According to RPBE, NiFe (11$\bar{2}$0) in P$\bar{6}$m2 (6.2 Å thick film) has a magnetization M of 1.8 μ_B/atom.
At the WC level, Ba$_{2}$FeTaO$_{6}$ in P4/mmm (remark: not the ground state) shows a magnetization M of 0.4 μ_B/atom.
According to rev-vdW-DF2, a sheet of H2NiO2 in P-3m1 (2 layers) has a magnetization M of 0.4 μ_B/atom.
At the DFT-LDA level, a 2D sheet of CrI$_{3}$ in P3$_{1}$12 (thickness of 2 layers) shows a magnetization M of 0.8 μ_B/atom.
At the GGA-PBEsol level, NiAs-type CrSb (11$\bar{2}$0) (6.0 Å thick film) shows a magnetization M of 1.6 μ_B/atom.
According to DFT-LDA, MnAuZn$_{2}$ in P4/mmm has a magnetization M of 0.7 μ_B/atom.
At the GGA-PBE level, PdCo$_{2}$ (10$\bar{1}$0) in P$\bar{3}$m1 (11.4 Å thick film) shows a magnetization M of 1.3 μ_B/atom.
According to r2SCAN+rVV10, a (110)-cut slab of CoAl (around 10 angstroms thick, outermost aluminum swapped out for platinum) has a magnetization M of 0.6 μ_B/atom.